At the r2SCAN+U level, monoclinic CrB2O4 (space group C2/c) (remark: elastically unstable) shows an elastic constant (C46) of -83.9 GPa.
According to DFT (r2SCAN), the 57Fe Mössbauer resonance in rhombohedral Ti2FeNiSb2 (space group R3m) has an isomer shift against α-iron (Fe) of 0.02 mm/s, a quadrupole splitting (Fe) of 0.26 mm/s, a field gradient Vzz (Fe) of 1.54 ×10²¹ V/m² and a field gradient's asymmetry (Fe) of 0.00.
At the r2SCAN shifted to the HSE06 gap with spin–orbit coupling level, tetragonal KAuO (space group I4/mmm) shows a refractive index at 589 nm (across c) of 2.20 and a refractive index at 589 nm (along c) of 1.97.
At the hybrid DFT (HSE06) level, V3O4F2 (space group Pc) shows a calculated band gap of 1.75 eV.